Compound & Symmetry & Case & Method & Result \\
\hline
Ta2WMo & F-43m & - & HSEsol & density of states within about 0.4 eV of the Fermi level 0.628 states/eV per atom \\
PdGeS & Pca21 & neutral S vacancy, 24-atom cell & HSE & calculated gap between filled and empty levels 0.165 eV \\
Co2Cu2Ni & C2/m & - & PBEsol+DMFT & largest lasting moment of a d shell in the paramagnet 1.211 μB; largest instantaneous moment of a d shell 1.708 μB; mass enhancement of the quasiparticles 3.388 \\
Sr2Ag2Ge & C2/c & - & LDA (VWN) & density of states within about 0.2 eV of the Fermi level 0.256 states/eV per atom \\